Calculated properties

Task: estimate the ωB97M-V//ωB97X-D3(BJ) result for the reaction MgBr(NH2)(g) + e⁻ → MgBr⁺(g) + NH2⁻(g) + e⁻ (remark: not checked against measurements).
Answer: thermochemical threshold energy at 0 K 10.45 eV

Q: What does r²SCAN+rVV10 give for one He atom in amorphous InGaZnO4 network (in the ring of 1 Ga, 2 In, 1 Zn and 4 O atoms forming one cell's bottleneck, centered 1.52 Å from the closest atom of the undeformed glass, with a closest contact of 2.07 Å between He and O) (remark: a learned potential made the glass)?
A: The length of the hop over the barrier is 3.4 Å, the largest net move of an atom of the glass in the hop over the barrier is 0.3 Å, the barrier of that single hop from its shallower side (at coarser settings) is 0.65 eV and the barrier of that single hop from its deeper side (at coarser settings) is 0.79 eV.

Q: What does ωB97M-V//ωB97X-D3(BJ) give for the gas-phase dissociation AlH2(NEtMe)⁻ → AlH2⁻ + NEtMe (remark: not checked against measurements; the ion is at best metastable)?
A: The dissociation energy at 0 K is 2.82 eV.

Task: estimate the RPBE//r²SCAN+rVV10 result for the reaction PH3(g) → PH2* + H* (dissociative adsorption) at the two atoms of one dimer (bare Si and bare Si) on clean Si(001)-(2×1) with a single subsurface As dopant atom just under the site (2.36 nm² supercell) (remark: not checked against measurements; its electronic state is in doubt).
Answer: reaction energy (from the separated reactants to the product) -1.56 eV

Q: What does GGA-PBEsol give for wurtzite AlN doped with La (25% of all cation sites), with the dopants filling adjacent c-planes in sequence (stress-free conditions, Al36La12N48 computational cell, concerted polarization reversal of the whole cell via the layered hexagonal geometry) (remark: not checked against measurements; the saddle didn't fully converge)?
A: The switching barrier is 266.0 meV per formula unit.

Q: What does HSE06 on r²SCAN+rVV10 geometries give for tetragonal P42/nmc ZrO2 co-doped with Al on 3.12% of cation sites and F on 1.56% of anion sites (fully relaxed Zr31AlO63F supercell, one special quasi-random structure) (remark: the same calculation in r2SCAN+rVV10 missed its lab check)?
A: The energy relative to the polar Pca21 phase is 21.8 meV per formula unit.

Q: What does DD-r²SCAN give for a Te(O) center in monoclinic HfO2 (O site with Hf coordination number 4 and average bond distance 2.20 Å, supercell moment 1 μB for charge +5, 0 μB for charge +4, metastable atomic arrangement for charge +4) (remark: it has rearranged away from the named sites; one charge is never the lowest (negative U); an unsure charge correction)?
A: The transition level above valence band (+5/+4) is 1.57 eV and the transition level below conduction band (+5/+4) is 5.01 eV.

Q: What does HSE06 ΔSCF on r²SCAN geometries give for a Hf(Al) center in AlN (charge +1, atom: N with 3 Al at 1.91 Å and 1 Hf at 2.05 Å, 2.0 Å from the defect) (remark: such values missed their lab check)?
A: The core-level N 1s binding-energy shift (relative to the perfect crystal) is 0.78 eV.